{"compound": "Rh(100) surface kept at 410 K and dosed with palladium at 0.5 ML/s", "method": "VASP (PBE)", "activation energy for terrace diffusion [eV]": 0.694, "step-down diffusion barrier [eV]": 0.729, "log10 of the number of islands per cm²": 12.73, "relative exposed seed area (1 ML deposited) [%]": 22.0, "fraction of atoms that exchange places with seed atoms [%]": 0.0}
{"compound": "Cu deposited on +2%-strained Cu(100) at 560 K and 10 ML/s", "method": "VASP (PBE)", "activation energy for terrace diffusion [eV]": 0.575, "step-down diffusion barrier [eV]": 0.671, "log10 of the number of islands per cm²": 12.00, "relative exposed seed area (1 ML deposited) [%]": 3.86, "fraction of atoms that exchange places with seed atoms [%]": 0.0}
{"compound": "Pd on Pd(100), at 440 K and 0.5 ML/s", "method": "VASP (PBE)", "activation energy for terrace diffusion [eV]": 0.737, "step-down diffusion barrier [eV]": 0.901, "log10 of the number of islands per cm²": 12.69, "relative exposed seed area (1 ML deposited) [%]": 30.3, "fraction of atoms that exchange places with seed atoms [%]": 0.0}
{"compound": "Al deposited on −2%-strained Al(100) at 320 K and 2 ML/s", "method": "DFT (PBE)", "activation energy for terrace diffusion [eV]": 0.508, "step-down diffusion barrier [eV]": 0.563}
{"compound": "Rh(100) surface kept at 300 K and dosed with copper at 0.01 ML/s", "method": "DFT (PBE)", "activation energy for terrace diffusion [eV]": 0.592, "step-down diffusion barrier [eV]": 0.484}
{"compound": "Cu on Pd(100) (strain −2%, substrate temperature 405 K, deposition rate 0.02 ML/s)", "method": "VASP (PBE)", "activation energy for terrace diffusion [eV]": 0.631, "step-down diffusion barrier [eV]": 0.490, "log10 of the number of islands per cm²": 12.05, "relative exposed seed area (1 ML deposited) [%]": 0.561, "fraction of atoms that exchange places with seed atoms [%]": 0.1}